With ωB97X-D3(BJ), we obtain for the gas-phase reaction Sb(N(CH₃)₂)3 + O → Sb(CH₃NCH₂)(N(CH₃)₂)2 + OH a Hirshfeld partial charge on the Sb atom of the first product of 0.47 e, an O-H distance (new bond, second product) of 0.98 Å, a MBO of the newly formed O–H bond in product 2 of 0.99 and a Hirshfeld (stockholder) charge on the second product's O atom of -0.17 e.